Calculated properties

## InGaZnO4 in the amorphous phase, O atom (bonded to 3 In; 2.87 Å from the defect) at interstitial H (charge -1; as H on metal; nearest metals Zn at 1.6 Å, In at 2.0 Å, Zn at 2.5 Å, Zn at 2.5 Å and Ga at 3.0 Å)
HSE06 on r2SCAN geometries results
remark: such values missed their lab check; a learned potential made the glass; usually not the lowest form at this charge
¹⁷O quadrupole coupling C_Q (eQV_zz/h): 3.67 MHz